Calculated properties

| Crystal | Symmetry | Case | Theory | Phonon-limited resistivity at 77 K by Ziman's formula in r2SCAN, with any correction for spin-orbit coupling [μΩ cm] |
|---|---|---|---|---|
| Mg3Ta3W2Au4 | #123 | spin-orbit: if heavy | the Boltzmann equation for a metal (r2SCAN, scaled by Ziman's formula, with PBEsol's spin-orbit correction) | 5.18 |
| Hf2CdN | #194 | spin-orbit: if heavy | the Boltzmann equation for a metal (r2SCAN, scaled by Ziman's formula, with PBEsol's spin-orbit correction) | 4.09 |
| Th4C3As | R-3m | spin-orbit: if heavy | the Boltzmann equation for a metal (r2SCAN, scaled by Ziman's formula, with PBEsol's spin-orbit correction) | 7.87 |
| La2SnTe | P4/mmm | spin-orbit: if heavy | the Boltzmann equation for a metal (r2SCAN, scaled by Ziman's formula, with PBEsol's spin-orbit correction) | 7.33 |
| CsHf3Bi4Sb | #156 | - | the Boltzmann equation for a metal (r2SCAN, scaled by Ziman's formula, with PBEsol's spin-orbit correction) | 16.21 |
| Lu3As2Se | #71 | spin-orbit: if heavy | the Boltzmann equation for a metal (r2SCAN, scaled by Ziman's formula, with PBEsol's spin-orbit correction) | 2.74 |
| Sc3BiSb2 | #63 | - | the Boltzmann equation for a metal (r2SCAN, scaled by Ziman's formula, with PBEsol's spin-orbit correction) | 3.96 |
| Sc2TcAu | #123 | spin-orbit: if heavy | the Boltzmann equation for a metal (r2SCAN, scaled by Ziman's formula, with PBEsol's spin-orbit correction) | 2.63 |
| ScTe2 | P-3m1 | spin-orbit: if heavy | the Boltzmann equation for a metal (r2SCAN, scaled by Ziman's formula, with PBEsol's spin-orbit correction) | 10.77 |
| TlOsOBr4 | #12 | - | the Boltzmann equation for a metal (r2SCAN, scaled by Ziman's formula, with PBEsol's spin-orbit correction) | 14.34 |
| LiCu2Sn | P63/mmc | spin-orbit: if heavy | the Boltzmann equation for a metal (r2SCAN, scaled by Ziman's formula, with PBEsol's spin-orbit correction) | 1.29 |
| ScHfN2 | #129 | spin-orbit: if heavy | the Boltzmann equation for a metal (r2SCAN, scaled by Ziman's formula, with PBEsol's spin-orbit correction) | 1.21 |
| Pt6AsTe3 | #160 | spin-orbit: if heavy | the Boltzmann equation for a metal (r2SCAN, scaled by Ziman's formula, with PBEsol's spin-orbit correction) | 5.36 |
| Ca2LuCu2Si2S | #166 | spin-orbit: if heavy | the Boltzmann equation for a metal (r2SCAN, scaled by Ziman's formula, with PBEsol's spin-orbit correction) | 2.87 |
| CsIr2As2 | #139 | spin-orbit: if heavy | the Boltzmann equation for a metal (r2SCAN, scaled by Ziman's formula, with PBEsol's spin-orbit correction) | 5.38 |
| Hf3TlN | Cmcm | spin-orbit: if heavy | the Boltzmann equation for a metal (r2SCAN, scaled by Ziman's formula, with PBEsol's spin-orbit correction) | 6.76 |